Q: What does DFT-PBEsol give for willemite-II silicon nitride [I-43d] (external pressure of 8 GPa)?
A: The wavenumber of the lowest-lying optical phonon at the Brillouin zone centre (negative if imaginary) is 269.9 cm-1 and the ε_∞ (isotropic average) is 4.687.
In the lab, Si3N4 (amorphous) at ambient pressure shows an electronic permittivity of 3.8.

Task: estimate the DFT-PBE result for tetragonal perovskite lead titanate (uniaxially strained by +3% along [110], zero transverse strain) (remark: doubtful).
Answer: electron band mass 1.00 mₑ

Task: estimate the PBE+U result for CaFe4O8Sr [Imm2].
Answer: length of lattice vector a 8.114 angstrom, b-axis lattice constant 9.402 angstrom and unit-cell edge length c 5.258 angstrom

Task: estimate the DFT-PBEsol result for O6Pb2SnTi [P4/mmm] (remark: doubtful).
Answer: electron band mass 0.71 mₑ